First-principles data

When 4H-SiC, doped with 10^19.7 cm⁻³ Al, grown at 2000 °C with anion share 0.8 is calculated with HSE06 defect energies in mass action, the log₁₀ of the valence-band hole concentration in cm⁻³ is 18.53 and the μ − μ_sat is -0.285 eV. When ZnTe:Ag ([Ag] = 10^19.22 cm⁻³, growth temperature 1000 °C, anion share 1) is calculated with VASP (PBEsol), the log₁₀ of the valence-band hole concentration in cm⁻³ is 19.60, the log10 dopant solubility [cm^-3] is 20.66 and the μ − μ_sat is -0.606 eV.